Computed values

[DFT-r2SCAN] (31-1) Mo2Ti2C3 surface (C2/m), terminated by Mo2Ti2C3 over Mo2Ti2C3: tensile surface stress averaged over directions = 2.9 N/m
[DFT-r2SCAN] (110) ZnCa surface (Cmcm), terminated by Ca over Zn: tensile surface stress averaged over directions = 0.6 N/m
[DFT-r2SCAN] (110) Al18Cr2Mg3 surface (Fd-3m), terminated by half a plane of MgCr over 2 Al: tensile surface stress averaged over directions = 2.0 N/m
[DFT-r2SCAN] (0001) hexagonal Laves phase Os2Zr surface, terminated by half a plane of Os over Zr: tensile surface stress averaged over directions = 1.6 N/m
[r2SCAN+rVV10] (011) Ba2SiTe2Se2 surface (P2_1/m), terminated by BaTe over Se: tensile surface stress averaged over directions = 0.3 N/m
[DFT-r2SCAN] Mo2CoB2 (Immm), (011) surface, ending in half a plane of Co over MoB: tensile surface stress averaged over directions = 3.5 N/m
[DFT-r2SCAN] (111) thiospinel Ir2CuS4 surface (Fd-3m), terminated by half a plane of Ir over Cu: tensile surface stress averaged over directions = -0.5 N/m
[DFT-r2SCAN] CaHfS3 (Pnma), (001) surface, ending in 2 S over S: tensile surface stress averaged over directions = 0.8 N/m
[DFT-r2SCAN] (10-10) V5Ge3 surface (P6_3/mcm), terminated by Ge over V: tensile surface stress averaged over directions = 2.9 N/m
[DFT-r2SCAN] (110) V2Ba2O7 surface (C2/m), terminated by O over O and Ba: tensile surface stress averaged over directions = 0.9 N/m
[DFT-r2SCAN] Ca2Cu2Ga (Immm), (011) surface, ending in Ca over Cu: tensile surface stress averaged over directions = 0.5 N/m
[DFT-r2SCAN] (10-11) Sn4AuRh2 surface (R-3m), terminated by Sn over Sn and Rh: tensile surface stress averaged over directions = 0.0 N/m